DFT results

KTh2Nb3O12 in Cmc21, window: 120 400 by r2SCAN meta-GGA => Raman efficiency of the most intense line between 120 and 400 cm⁻¹ 110.7 10⁻⁹ per cm and steradian, total Raman dS/dΩ (non-LO modes, 120–400 cm⁻¹) 1656.2 10⁻⁹ per cm and steradian, area of the most intense Raman band in the 120–400 cm⁻¹ range as a percentage of the full-spectrum area 4 %, highest zone-centre vibrational wavenumber excluding the longitudinal-optical (LO) shift 872 cm-1